First-principles data

According to a calculation of effective masses (r2SCAN on HSE06+D3's structure, without spin-orbit coupling), zinc-blende CdS (space group F-43m) has an avg. m_h* of 0.84 mₑ, an electron density-of-states effective mass of 0.16 mₑ, a m*_e along the lightest axis of 0.17 mₑ, an electron effective mass in the heaviest direction of 0.17 mₑ, an energy separation to the next conduction band at the CBM of 5.00 eV and a valence-band DOS effective mass of 2.26 mₑ. Measurements on CdS (phase not stated) find an electron mass of 0.21 m_e (weighted average over directions). Measurements on CdS (wurtzite, P63mc) find a hole mass of 0.8 m_e.
According to r2SCAN+rVV10, averaged at 300 K, Rb₂CuSbCl₆ (space group Fm-3m) has an avg. m_h* of 0.43 mₑ.